Calculated properties

Q: What does DFT (r2SCAN) give for LiCdP (Pnma)?
A: The net magnetization is 0.00 μ_B/atom.

Q: What does DFT (r2SCAN) give for Mg2Ni3Be (R-3m)?
A: The net magnetization is 0.00 μ_B/atom.